Calculated properties

Formula, Symmetry, Method, Heat of formation [eV/atom]
ThSnS, No. 129, DFT-r2SCAN, -1.5
C8H10N16O5, No. 15, r²SCAN+rVV10, -0.1
Ca2MgNi2, C2/c, DFT-r2SCAN, -0.1
SrLa2As3, No. 164, r²SCAN+rVV10, -1.6
Sr2ScInS5, Cmc21, DFT-r2SCAN, -1.9
Na4CaH6, Cmcm, DFT-r2SCAN, -0.4
C6H11N3, No. 15, r²SCAN+rVV10, -0.1
Tl3Br7Cl, No. 8, r²SCAN+rVV10, -0.6
Ca4Pd2Ag3, P-3m1, DFT-r2SCAN, -0.4
Na3Pr2TmSe6, No. 12, r²SCAN+rVV10, -2.0
C5H3ClN6Pd, No. 15, r²SCAN+rVV10, 0.1
NaTmMo2O8, I-4, DFT-r2SCAN, -2.6